Calculated properties

HSE06-D3(BJ)//r2SCAN+rVV10 gives the ligand transfer F* + CF3COOH → CF3COO* + HF, which hands CF3COO to a top Si atom (originally bonded to 3 O and 1 F) on α-cristobalite SiO₂(101) with an F coverage of 4.9 nm⁻² (1.63 nm² surface cell) (remark: not checked against measurements) an adsorption energy before reaction (negative if bound) of -0.43 eV, a reaction energy (from the separated reactants to the separated products) of 0.55 eV, a reaction energy (from the separated reactants to the adsorbed products, before desorption) of 0.70 eV and a desorption energy of the gaseous product of -0.16 eV.